Computed values

Q: What does optB88-vdW//rev-vdW-DF2 give for SiHI2 on Si-terminated TaSi2(10-12) with 7.9 preadsorbed CH3O per nm² (simulation cell of 1.53 nm² in the surface plane) (remark: the same calculation in rev-vdW-DF2 missed its lab check on clean surfaces; the surface itself rearranges; the layer rearranges into a lower form than its reference; the search may have missed a lower arrangement of the layer; may include a further rebuilding of the surface)?
A: The formation energy referenced to gas-phase HI, SiH4 and H2 is -1.56 eV.

Q: What does HISS give for interstitial C near the SiO2/4H-SiC interfaces on both polar faces (model 3) (1.9 Å into the 4H-SiC from interface 1, the Si face, (0001), of 4H-SiC against SiO2, bonded to 1 C + 2 Si at charge +2, bonded to 4 Si at charge -2, Fermi level at the VBM of 4H-SiC, against graphite) (remark: one site in one model; the defect moves or rebonds away from this site; not checked against measurements)?
A: The formation energy (q = 0) is 5.87 eV.

Task: estimate the r2SCAN+rVV10//rev-vdW-DF2 result for Cu(CF3C(O)CC(CF3)O) adsorbed on Al/Cu-terminated η2-CuAl(001) (axes b < c < a) (remark: the same calculation in rev-vdW-DF2 missed its lab check).
Answer: ΔEf (vs. Cu(s), H2O(g), CH4(g), HF(g), H2(g)) 9.22 eV

Task: estimate the RPBE//rev-vdW-DF2 result for Hf(CpH) adsorbed on Hf/N-terminated HfN(100) (remark: the same calculation in rev-vdW-DF2 missed its lab check; some starts fell apart, so it may be short-lived).
Answer: formation energy referenced to solid Hf and gas-phase CH4 and H2 6.97 eV

Task: estimate the r2SCAN+rVV10 result for a W vacancy near the interface of amorphous HfO2 on monolayer WSe2 (3.2 Å into the monolayer WSe2 from interface 2, at a site bonded to 6 Se, Fermi level at the VBM of monolayer WSe2, against bcc W) (remark: one site in one model; the carrier is trapped on other atoms nearby; not checked against measurements).
Answer: formation energy (q = -1) 5.35 eV

Q: What does optB88-vdW//rev-vdW-DF2 give for Hf(CH2)(CH3)/HfSi(210) (Si termination, lattice parameters b < c < a) (remark: the same calculation in rev-vdW-DF2 missed its lab check)?
A: The formation energy referenced to solid Hf and gas-phase CH4 and H2 is 1.07 eV.

Task: estimate the rev-vdW-DF2 result for adsorbed OOH on Ru(0001) with preadsorbed CO at 9.8 per nm² (simulation cell of 1.02 nm² in the surface plane) (remark: this method missed its lab check on clean surfaces; an adsorbed state may be short-lived).
Answer: E_f (vs. H2O(g), H2(g)) 2.58 eV

Task: estimate the HISS result for H_i near the o-HfO2(100)/a-SiO2 interface (3.5 Å into the orthorhombic HfO2 from interface 1, bonded to 1 O at charge +1, bonded to 3 Hf at charge -1, Fermi level at the VBM of orthorhombic HfO2, against H2 molecules) (remark: one site in one model; not checked against measurements).
Answer: formation energy (q = +1) -3.31 eV and formation energy (q = -1) 6.01 eV

Task: estimate the HSE06 result for N on O's site in amorphous In-Ga oxide (In:Ga = 1:5) (at an O site originally bonded to Ga at 1.86 Å, Ga at 1.89 Å, In at 2.08 Å, Fermi level at the conduction band minimum, against ½N2 and ½O2) (remark: a learned potential made the glass; not checked against measurements, and a related check on crystals missed; one site in one model; includes a lasting rearrangement of the glass).
Answer: defect formation energy, q = +1 6.75 eV

Q: What does r2SCAN+rVV10//rev-vdW-DF2 give for MoF adsorbed on Si-terminated Mo3Si(110) precovered with 14.8 Si per nm² (1.35 nm² cell) (remark: the same calculation in rev-vdW-DF2 missed its lab check on clean surfaces; the surface itself rearranges; the layer has a lower arrangement that the search missed)?
A: The formation energy referenced to solid Mo and gas-phase HF and H2 is -1.12 eV and the ΔE_ads relative to the clean surface (positive = weaker adsorption) is -0.64 eV.

Task: estimate the r2SCAN result for a substitutional chlorine impurity (Cl_O) in an amorphous oxide of In and Ga in the atomic ratio 1:1 (n-type limit (EF at the CBM), chemical potentials set by ½Cl2 and ½O2, original first shell of the O site: Ga at 1.83 Å, In at 2.09 and 2.10 Å) (remark: a learned potential made the glass; not checked against measurements; one site in one model; includes a lasting rearrangement of the glass).
Answer: defect formation energy, q = +1 1.17 eV

Q: What does DD-PBE0 give for O vacancy in amorphous In–Y–O with a cation ratio In:Y of 5:1 (average over sites, Fermi energy at the conduction band bottom, with respect to ½O2) (remark: a learned potential made the glass; not checked against measurements)?
A: The defect formation energy, q = +2 is 3.47 eV.

Q: What does r2SCAN give for an O vacancy near the interface of HfO2 on In-terminated InP(001) (1.2 Å into the amorphous HfO2 from interface 1, the upper cation-terminated (001) face of InP against HfO2, at a site bonded to 2 Hf + 1 In, Fermi level at the VBM of InP, against O2 molecules) (remark: one site in one model; not checked against measurements)?
A: The formation energy (q = +1) is 3.86 eV and the formation energy (q = 0) is 4.54 eV.

Q: What does optB88-vdW//rev-vdW-DF2 give for TiCl adsorbed on the Si/Ti termination of Ti5Si3(0001) (remark: the same calculation in rev-vdW-DF2 missed its lab check)?
A: The formation energy referenced to solid Ti and gas-phase HCl and H2 is -2.46 eV.

Q: What does HISS give for interstitial H near the interface of SiO2 on the polar faces of Al0.25Ga0.75N (4.8 Å into the Al0.25Ga0.75N from interface 2, the N face, (000-1), of Al0.25Ga0.75N against SiO2, bonded to 1 N at charge +1, bonded to 3 Al at charge -1, Fermi level at the VBM of Al0.25Ga0.75N, against H2 molecules) (remark: one site in one model; not checked against measurements)?
A: The formation energy (q = +1) is -1.33 eV, the formation energy (q = 0) is 3.02 eV and the formation energy (q = -1) is 5.05 eV.

Q: What does HSE06 give for Zn_Si near the a-SiO2/a-InGaZnO4 interface (model 2) (5.7 Å into the amorphous SiO2 from interface 2, at a site bonded to 4 O, Fermi level at the VBM of amorphous InGaZnO4, against hcp Zn and Si) (remark: one site in one model; a hybrid's energy for a metal is a doubtful reference; not checked against measurements)?
A: The formation energy (q = -1) is 10.57 eV and the formation energy (q = -2) is 12.58 eV.